Simulation summary

formula & symmetry & theory & result & experiment \\
\hline
Mg4ReN5 & I4/m, no. 87 & HSE06 & calculated Eg (direct) 1.14 eV & - \\
Tl4CaF6 & R-3c, no. 167 & HSE06 & calculated Eg (direct) 4.34 eV; calculated SOC-corrected band gap 4.11 eV & - \\
γ-Si3N4 & Fd-3m & HSE06 & calculated Eg (direct) 4.80 eV & band gap 5.05 eV (γ, spinel, direct) \\
Sn2SBr2 & P-3m1, no. 164 & HSE06 & calculated Eg (direct) 1.23 eV & - \\
Tl2WO3(TeO3) & R3m, no. 160 & r2SCAN+rVV10 & calculated Eg (direct) 3.13 eV & - \\
Rb2Ca2Si3O9 & Pc, no. 7 & HSE06 & calculated Eg (direct) 5.81 eV & - \\
TlBiO2 & C2/c, no. 15 & HSE06 & calculated Eg (direct) 3.14 eV & - \\
SrMg2Sb2 & P-3m1, no. 164 & HSE06 & calculated Eg (direct) 2.21 eV; calculated SOC-corrected band gap 1.27 eV & - \\